Simulation summary

Cu2ZnSnSe4 (I-42m), Au substituting for Cu, 1 in 8 / DFT-r2SCAN / unit-cell edge length a 5.718 Å / c-axis lattice parameter 11.48 Å / average distance from the dopant site to its 4 nearest neighbors 2.577 Å / relative change in volume per atom 1.500 %
H4Mn2P2SO9 (#1), far pair / HLE17 (remark: not the ground state) / M_tot per cell 16 μB / maximum atom-resolved spin moment 4.043 μB